## (Y,Ce):ZrO2, tetragonal P42/nmc, 12.5% Y plus 6.25% Ce cation-site substitution with compensating vacancies on 3.12% of O sites, zero external stress, random alloy modelled by one Zr26Y4Ce2O62 SQS
r2SCAN+rVV10 results
ECN(O): 3.5
mean interatomic distance from O to its bonded neighbors: 2.181 angstrom

## indium gallium zinc oxide (#10), interstitial F (F_i), no cation disorder, net spin moment 2 μB in charge state +1 and 1 μB in charge state 0, charge state 0 being a metastable configuration
HSE06 hybrid DFT results
remark: the same atoms are lower as another defect; the carrier changes its orbital on the way; from an extrapolated curve; such barriers missed their lab check, and real ones can be far lower
classical activation energy for electron capture at charge +1, from the CC diagram: 0.17 eV
ΔEb for e⁻ capture (Marcus), initial charge state +1: 0.28 eV
ΔEb for hole capture, q = 0 (classical, from potential energy curves along the configuration coordinate): 0.13 eV
Marcus barrier for hole capture in charge state 0: 0.14 eV